DFT results

La$_5$Sn$_2$C$_2$ in #55 was studied in r2SCAN, where its single-crystal elastic constant C44 equals 39.1 GPa, its single-crystal elastic constant C55 equals 36.8 GPa and its single-crystal elastic constant C66 equals 18.1 GPa.

Within r2SCAN, ScTa$_2$C$_3$ in #71 is found to have a single-crystal elastic constant C11 of 565 GPa, a single-crystal elastic constant C12 of 120 GPa, a single-crystal elastic constant C13 of 163 GPa, a single-crystal elastic constant C22 of 622 GPa, a single-crystal elastic constant C23 of 113 GPa and a single-crystal elastic constant C33 of 560 GPa.

Within r²SCAN+rVV10, BaSr$_3$Pt in #107 is found to have a single-crystal elastic constant C11 of 41.7 GPa, a single-crystal elastic constant C12 of 10.5 GPa, a single-crystal elastic constant C13 of 7.5 GPa, a single-crystal elastic constant C33 of 22.7 GPa, a single-crystal elastic constant C44 of 10.0 GPa and a single-crystal elastic constant C66 of 12.2 GPa.

Within r2SCAN, Y$_2$AlSi in #26 is found to have a single-crystal elastic constant C44 of 50.6 GPa, a single-crystal elastic constant C55 of 78.1 GPa and a single-crystal elastic constant C66 of 56.3 GPa.

Within r2SCAN, CaVSeO6 in P-31c is found to have a single-crystal elastic constant C11 of 278 GPa, a single-crystal elastic constant C12 of 142 GPa, a single-crystal elastic constant C13 of 55.7 GPa, a single-crystal elastic constant C33 of 134 GPa, a single-crystal elastic constant C44 of 44.7 GPa and a single-crystal elastic constant C15 of 20.7 GPa.

Within r2SCAN, β-MnB is found to have a single-crystal elastic constant C44 of 228 GPa, a single-crystal elastic constant C55 of 186 GPa and a single-crystal elastic constant C66 of 230 GPa.

Within r2SCAN, NdIr$_4$B$_4$ in #86 is found to have a single-crystal elastic constant C16 of 27.9 GPa.

Ag$_2$SbTe$_2$ in #2 was studied in r²SCAN+rVV10, where its single-crystal elastic constant C11 equals 69.6 GPa, its single-crystal elastic constant C12 equals 22.0 GPa, its single-crystal elastic constant C13 equals 28.7 GPa, its single-crystal elastic constant C22 equals 41.0 GPa, its single-crystal elastic constant C23 equals 24.7 GPa and its single-crystal elastic constant C33 equals 63.5 GPa.